{"formula": "Cr4Ga", "sg": "I4/m", "xc": "PET-OMat-S (machine-learned potential)", "G_H [GPa]": 96.39, "Hill Young's modulus E_H [GPa]": 248.5, "second-order elastic constant C11 [GPa]": 314.1, "second-order elastic constant C12 [GPa]": 129.4, "second-order elastic constant C13 [GPa]": 138.7, "second-order elastic constant C33 [GPa]": 324.1}
{"formula": "Zr2NbVC2N2", "sg": "Pmm2", "case": "1/1 SL", "xc": "HSE06", "near-Fermi-level density of states (DOS, window half-width ≈ 0.4 eV) [states/eV per atom]": 0.259}
{"formula": "CaTlSeBr", "sg": "R3m", "xc": "MVS", "m_h* (harmonic average over directions) [m_0]": 0.562}
{"formula": "ordered HfSi0.5Ge0.5O4", "sg": "P2/c", "case": "2/2 SL", "xc": "MACE-MPA-0 (machine-learned potential)", "ΔE_f [eV/atom]": -3.06}